Computed values

r2SCAN gives the (311) face of fcc Cu (4.3 Å film) (remark: doubtful: it includes the strain energy of another functional's geometry) a surface energy of 1.84 J/m². In the lab, Cu (Fm-3m) shows a mean surface energy of 1.72 J/m² (at melting point).